Calculated properties

compound, space group, expt., theory, remark, result
monoclinic potassium lutetium tungstate, -, -, PBE0, -, formation energy -2.57 eV per atom
rock-salt tin(II) telluride, -, "C44 = 9.7 GPa (rock salt, 293 K)", HSEsol, -, elastic stiffness coefficient c33 142 GPa; elastic stiffness coefficient c44 18.3 GPa; elastic stiffness coefficient c66 18.3 GPa
pyromorphite (lead chlorophosphate), -, -, revPBE+D3, -, calculated band gap 3.45 eV
Li3NiCoMnO6, C2, -, r2SCAN+U, in its own antiferromagnetic order, magnetic moment per atom 0.00 Bohr magnetons per atom